Q: What does r2SCAN+rVV10 give for HgP₂ (P6₃/mmc)?
A: The Bader partial charge averaged over Hg sites is 0.03 e and the Bader partial charge averaged over P sites is -0.01 e.

Task: estimate the r2SCAN meta-GGA result for YPtP (P63/mmc).
Answer: reflection dip wavelength λ_dip 390 nm and R at the reflectance dip 32 %

Task: estimate the r2SCAN meta-GGA result for Co₂Ir (P6/mmm).
Answer: ε″ (interband, 0.5 eV) 22, ε″ (interband, 0.75 eV) 42, ε″ (interband, 1 eV) 51, ε″ (interband, 1.25 eV) 45, ε″ (interband, 1.5 eV) 38 and ε″ (interband, 2 eV) 38

Task: estimate the HSE06 hybrid DFT result for C₄H₁₂CuN₈ (P-1).
Answer: largest unsigned sphere-projected magnetic moment among copper sites 0.67 μB